DFT results

UVF6 (Fm-3m) was studied in HSE06, where its calculated direct gap E_g^dir equals 2.09 eV.